Computed values

With LDA on r²SCAN geometries, we obtain for the γ-line for a rigid shift of 1/2[1-10] on the (111) plane of CdTe in F-43m, No. 216 (shuffle-set slip, 2×10²⁰ conduction electrons per cubic centimeter) (remark: not checked against measurements) an unstable stacking fault energy γ_usf with in-plane relaxation also allowed of 383 mJ/m².